## SnGeSi14 (space group P-4m2)
r²SCAN results
lattice parameter along the a axis: 7.813 Å
cell parameter along the c axis: 5.512 Å

## RbGaS2 (space group C2/c)
PBE+D3 results
calculated energy gap: 2.99 eV

## HgZnO2(11-20) surface (space group P3m1), thickness t = 5.0 Å
GGA-PBEsol results
ionization potential: 6.13 eV

## MgCuP (space group Pnma)
revPBE+D3 results
calculated gap between the highest occupied and lowest unoccupied levels: 0.073 eV

## α-MgCl2 (space group R-3m), sheet, 2 layers
PBEsol+D3 results
electron affinity (EA): 2.54 eV

## HfW2Ti5C8 (space group C2/m), V_Ti× (site 3 of 3), 32-atom supercell, elemental reference states
GGA-PBE results
formation energy E_f: 7.86 eV

## PdZnAl(110) surface (space group F-43m), thickness t = 8.3 Å
GGA-PBE results
remark: doubtful: it includes the strain energy of another functional's geometry
surface formation energy: 0.94 J m⁻²

## fcc palladium(111) surface, thickness t = 8.9 Å
GGA-PBEsol results
mean density of states in a window of roughly ±0.2 eV centred on E_F: 2.216 states/eV per atom

## CsRbCd8As6 (space group P2/m)
GGA-PBEsol results
crystal density: 6.028 g/cm³
average nearest-neighbor distance ⟨d_NN⟩: 2.784 Å
lattice parameter along the a axis: 7.754 Å
b-axis lattice constant: 4.480 Å
cell parameter along the c axis: 12.70 Å
lattice parameter β (conventional cell): 101.8 deg

## anatase-type zirconia(110) surface, thickness t = 4.2 Å
HSE06@PBE results
ionization potential: 6.52 eV

## Li2ScInO4 (space group I-4m2)
GGA-PBEsol results
CBM effective mass: 0.42 m₀

## SrSbBi (space group P4/nmm)
LAK results
mean density of states in a window of roughly ±0.4 eV centred on E_F: 0.344 states/eV per atom

## InGaAlP3 (space group P3m1)
GGA-PBEsol results
average volume per atom: 21.9 Å3/atom

## BePdF6 (space group R-3), Cu substituting for Pd, 1 in 4
LAK results
total spin moment m_s of the cell: 2.993 μ_B
maximum local spin moment: 1.194 μ_B

## In2SeS (space group P-6m2), V_In× (next to 1 In and 3 S), supercell of 32 atoms
PBE+D3(BJ) results
mean outward displacement of first-shell atoms from the defect site: 0.134 Å
maximum host-atom displacement Δr_max: 1.223 Å

## Ba3P4 (space group Fdd2), (010) surface, 9.2 Å film
HSE06@PBE results
calculated lowest direct band-gap energy E_dir: 1.219 eV